Calculated properties

At the r2SCAN meta-GGA level, Sr<sub>2</sub>Cu<sub>2</sub>In (Cmmm, #65) shows a plasma frequency of 4.67 eV, a rms Fermi velocity of 5.98 ×10⁵ m/s, a resistivity times mean free path of 15.0 ×10⁻¹⁶ Ω m², a lowest plasma frequency of 4.09 eV, a highest plasma frequency of 4.95 eV and a resistivity times mean free path along best axis of 13.1 ×10⁻¹⁶ Ω m².
According to r2SCAN meta-GGA, CaCu<sub>6</sub>O<sub>8</sub> (Fm-3m, #225) has a plasma frequency of 1.47 eV, a rms Fermi velocity of 2.64 ×10⁵ m/s, a resistivity times mean free path of 66.8 ×10⁻¹⁶ Ω m² and a spin polarisation of current of 95 %.
At the r2SCAN meta-GGA level, L21 LaCu<sub>2</sub>In shows a plasma frequency of 4.13 eV, a rms Fermi velocity of 6.11 ×10⁵ m/s and a resistivity times mean free path of 18.3 ×10⁻¹⁶ Ω m².
At the r2SCAN meta-GGA level, ZrFeAl (Amm2, #38) shows a plasma frequency of 2.38 eV, a rms Fermi velocity of 2.34 ×10⁵ m/s, a resistivity times mean free path of 22.3 ×10⁻¹⁶ Ω m², a lowest plasma frequency of 2.25 eV, a highest plasma frequency of 2.48 eV and a resistivity times mean free path along best axis of 20.1 ×10⁻¹⁶ Ω m².
According to r2SCAN meta-GGA, Li<sub>4</sub>Sc<sub>3</sub>PaS<sub>8</sub> (R-3m, #166) has a plasma frequency of 1.65 eV, a rms Fermi velocity of 2.25 ×10⁵ m/s, a resistivity times mean free path of 44.3 ×10⁻¹⁶ Ω m², a lowest plasma frequency of 1.60 eV, a highest plasma frequency of 1.73 eV and a resistivity times mean free path along best axis of 40.6 ×10⁻¹⁶ Ω m².
At the r2SCAN+rVV10 level, Mg<sub>3</sub>In<sub>4</sub>Bi<sub>5</sub> (C2/m, #12) shows a plasma frequency of 3.59 eV, a rms Fermi velocity of 6.26 ×10⁵ m/s, a resistivity times mean free path of 26.0 ×10⁻¹⁶ Ω m², a lowest plasma frequency of 3.02 eV, a highest plasma frequency of 4.24 eV and a resistivity times mean free path along best axis of 19.8 ×10⁻¹⁶ Ω m².
At the r2SCAN meta-GGA level, CaTiIr<sub>2</sub>Ge (I-4m2, #119) shows a plasma frequency of 3.53 eV, a rms Fermi velocity of 3.64 ×10⁵ m/s, a resistivity times mean free path of 15.3 ×10⁻¹⁶ Ω m², a lowest plasma frequency of 3.50 eV, a highest plasma frequency of 3.57 eV and a resistivity times mean free path along best axis of 15.2 ×10⁻¹⁶ Ω m².
According to r2SCAN meta-GGA, Hf<sub>2</sub>ZrTiN (P4/mmm, #123) has a plasma frequency of 4.26 eV, a rms Fermi velocity of 3.43 ×10⁵ m/s, a resistivity times mean free path of 10.3 ×10⁻¹⁶ Ω m², a lowest plasma frequency of 3.71 eV, a highest plasma frequency of 4.51 eV and a resistivity times mean free path along best axis of 9.03 ×10⁻¹⁶ Ω m².
According to r2SCAN meta-GGA, Sc3Ru2PdGa3 (P-62m) has a plasma frequency of 3.55 eV, a rms Fermi velocity of 3.63 ×10⁵ m/s, a resistivity times mean free path of 16.0 ×10⁻¹⁶ Ω m², a lowest plasma frequency of 2.91 eV, a highest plasma frequency of 4.57 eV and a resistivity times mean free path along best axis of 10.2 ×10⁻¹⁶ Ω m².
At the r2SCAN meta-GGA level, ordered Ba<sub>2.5</sub>Sr<sub>0.5</sub>Pt<sub>2</sub> (C2/m, #12) shows a plasma frequency of 2.03 eV, a rms Fermi velocity of 3.84 ×10⁵ m/s, a resistivity times mean free path of 48.9 ×10⁻¹⁶ Ω m², a lowest plasma frequency of 1.88 eV, a highest plasma frequency of 2.17 eV and a resistivity times mean free path along best axis of 44.2 ×10⁻¹⁶ Ω m².
At the r2SCAN meta-GGA level, Nb4Al2C (Fd-3m) shows a plasma frequency of 2.30 eV, a rms Fermi velocity of 3.23 ×10⁵ m/s and a resistivity times mean free path of 32.0 ×10⁻¹⁶ Ω m².
At the r2SCAN meta-GGA level, Ta<sub>2</sub>NbW (P4/mmm, #123) shows a plasma frequency of 7.87 eV, a rms Fermi velocity of 6.25 ×10⁵ m/s, a resistivity times mean free path of 5.28 ×10⁻¹⁶ Ω m², a lowest plasma frequency of 7.56 eV, a highest plasma frequency of 8.03 eV and a resistivity times mean free path along best axis of 5.01 ×10⁻¹⁶ Ω m².
According to r2SCAN meta-GGA, AuBe5-type GdCu<sub>5</sub> has a plasma frequency of 2.89 eV, a rms Fermi velocity of 2.99 ×10⁵ m/s and a resistivity times mean free path of 20.9 ×10⁻¹⁶ Ω m².
At the r2SCAN meta-GGA level, In<sub>2</sub>Ga<sub>4</sub>Sn (Cmmm, #65) shows a plasma frequency of 8.63 eV, a rms Fermi velocity of 12.3 ×10⁵ m/s, a resistivity times mean free path of 8.66 ×10⁻¹⁶ Ω m², a lowest plasma frequency of 7.45 eV, a highest plasma frequency of 9.38 eV and a resistivity times mean free path along best axis of 7.49 ×10⁻¹⁶ Ω m².
According to r2SCAN meta-GGA, ScWB<sub>3</sub> (Cmcm, #63) has a plasma frequency of 3.49 eV, a rms Fermi velocity of 5.31 ×10⁵ m/s, a resistivity times mean free path of 22.6 ×10⁻¹⁶ Ω m², a lowest plasma frequency of 3.02 eV, a highest plasma frequency of 3.79 eV and a resistivity times mean free path along best axis of 19.5 ×10⁻¹⁶ Ω m².
At the r2SCAN meta-GGA level, MgCuZn (P-4m2, #115) shows a plasma frequency of 5.55 eV, a rms Fermi velocity of 8.42 ×10⁵ m/s, a resistivity times mean free path of 14.5 ×10⁻¹⁶ Ω m², a lowest plasma frequency of 5.36 eV, a highest plasma frequency of 5.92 eV and a resistivity times mean free path along best axis of 13.6 ×10⁻¹⁶ Ω m².
According to r2SCAN meta-GGA, Pt<sub>8</sub>Cu<sub>2</sub>In (C2/m, #12) has a plasma frequency of 3.32 eV, a rms Fermi velocity of 3.04 ×10⁵ m/s, a resistivity times mean free path of 16.4 ×10⁻¹⁶ Ω m², a lowest plasma frequency of 3.16 eV, a highest plasma frequency of 3.56 eV and a resistivity times mean free path along best axis of 14.8 ×10⁻¹⁶ Ω m².
According to r2SCAN+rVV10, Ba2CaLaS4 (P2/m) has a plasma frequency of 3.19 eV, a rms Fermi velocity of 6.53 ×10⁵ m/s, a resistivity times mean free path of 31.7 ×10⁻¹⁶ Ω m², a lowest plasma frequency of 2.99 eV, a highest plasma frequency of 3.30 eV and a resistivity times mean free path along best axis of 29.7 ×10⁻¹⁶ Ω m².
According to r2SCAN+rVV10, Ni<sub>2</sub>SnSe<sub>3</sub> (R-3m, #166) has a plasma frequency of 3.53 eV, a rms Fermi velocity of 4.68 ×10⁵ m/s, a resistivity times mean free path of 19.9 ×10⁻¹⁶ Ω m², a lowest plasma frequency of 3.43 eV, a highest plasma frequency of 3.74 eV and a resistivity times mean free path along best axis of 19.1 ×10⁻¹⁶ Ω m².
At the r2SCAN meta-GGA level, La2MgCu4Si3 (P-4m2) shows a plasma frequency of 4.10 eV, a rms Fermi velocity of 5.36 ×10⁵ m/s, a resistivity times mean free path of 16.7 ×10⁻¹⁶ Ω m², a lowest plasma frequency of 3.57 eV, a highest plasma frequency of 4.35 eV and a resistivity times mean free path along best axis of 14.4 ×10⁻¹⁶ Ω m².
According to r2SCAN meta-GGA, Ti8ON3 (C2/m) has a plasma frequency of 3.21 eV, a rms Fermi velocity of 2.32 ×10⁵ m/s, a resistivity times mean free path of 12.4 ×10⁻¹⁶ Ω m², a lowest plasma frequency of 2.83 eV, a highest plasma frequency of 3.84 eV and a resistivity times mean free path along best axis of 9.38 ×10⁻¹⁶ Ω m².
According to r2SCAN meta-GGA, HoHg (Pm-3m) has a plasma frequency of 4.93 eV, a rms Fermi velocity of 5.97 ×10⁵ m/s and a resistivity times mean free path of 12.6 ×10⁻¹⁶ Ω m².
At the r2SCAN meta-GGA level, CaRh<sub>6</sub>Ge<sub>3</sub>Si (P-6m2, #187) shows a plasma frequency of 3.24 eV, a rms Fermi velocity of 3.82 ×10⁵ m/s, a resistivity times mean free path of 20.4 ×10⁻¹⁶ Ω m², a lowest plasma frequency of 3.17 eV, a highest plasma frequency of 3.36 eV and a resistivity times mean free path along best axis of 20.4 ×10⁻¹⁶ Ω m².
According to r2SCAN meta-GGA, ScZrRuZn (F-43m, #216) has a plasma frequency of 4.04 eV, a rms Fermi velocity of 4.01 ×10⁵ m/s and a resistivity times mean free path of 12.4 ×10⁻¹⁶ Ω m².